Calculated properties

Calculations on Sr2Li2SiGe (space group P4mm, no. 99) with DFT-r2SCAN yield a volume of 24.5 Å³/atom. With DFT-PBEsol, we obtain for Zn6S2Se3Te (space group P3m1, no. 156) (remark: without LO-TO splitting) a highest zone-center phonon frequency of 328 cm-1. Calculations on Sn2PbSiO8 (space group Cmmm, no. 65) with B1WC yield a calculated band gap of 1.68 eV. Calculations on GaAl3As3Sb (space group Cm) (-1.5% biaxial strain in the (100) plane, other dimensions held) with DFT-HSE06 (remark: without LO-TO splitting) yield a highest zone-center phonon frequency of 374 cm-1. With DFT-r2SCAN, we obtain for MgPSe2Br (space group C2/m, no. 12) a formation energy of -0.79 eV/atom. With PET-OMat-S (machine-learned potential), we obtain for MgTlBiCl6 (space group P312, no. 149) (ε_biax = -1.2% in the (11-20) plane) a volume of 32.0 Å³/atom. With DFT-PBEsol, we obtain for MgCu2-type CaAl2 a density of states within about 0.2 eV of the Fermi level of 0.475 states/eV per atom, a Drude plasma energy (mean over directions) of 5.876 eV and a resistivity times mean free path, ρλ (mean over directions) of 11.38 10⁻¹⁶ Ω m². Calculations on ordered InP0.25As0.75 (space group Pm, no. 6) with DFT (LDA) yield a formation energy of -0.19 eV/atom. With MACE-MPA-0 (machine-learned potential), we obtain for La3Y3Zn3AlTl2 (space group Imm2) a shear modulus (Hill average) of 22.78 GPa, a Young's modulus (Hill average) of 59.59 GPa, a Poisson's ratio (Hill average) of 0.308, a longitudinal speed of sound in a polycrystal of 3.463 km/s, a transverse speed of sound in a polycrystal of 1.825 km/s and an elastic Debye temperature of 203.5 K. With r2SCAN+D3(BJ), we obtain for ZrSn3Te8 (space group R-3m) a lowest optical phonon at the zone centre (negative if imaginary) of 18.12 cm⁻¹. With DFT-PBEsol, we obtain for Al6As5Sb (space group P-4m2) (at 2 GPa) a volume of 23.3 Å³/atom. Calculations on Mo3AlGa2Sb3 (space group Fmm2, no. 42) (ε_biax = -0.8% in the (100) plane) with r2SCAN+SOC yield a density of states within about 0.2 eV of the Fermi level of 0.100 states/eV per atom, an energy relative to the unstrained cell of 2.618 meV/atom and a mean in-plane stress, positive in tension of -3.126 GPa.